DFT results

rev-vdW-DF2 predicts that N2H4* dissociation to 2 NH2* on Ru(0001) pre-covered with 11.8 O atoms/nm² (1.02 nm² cell) (remark: this method missed its lab check on clean surfaces' barriers; the layer rearranges into a higher form than its reference, and a lower one may exist; any barrier to entering the layer is left out) has a saddle-point energy with respect to the gaseous reactant of -0.47 eV.